Simulation summary

YTa2Ru3 in P4/mmm / DFT-r2SCAN / resistivity times mean free path along worst axis 114 ×10⁻¹⁶ Ω m²
ZrAl2Sr3O9 in P-3m1, trigonal / DFT-r2SCAN / resistivity times mean free path along worst axis 48.9 ×10⁻¹⁶ Ω m² / spin polarisation of current -99 %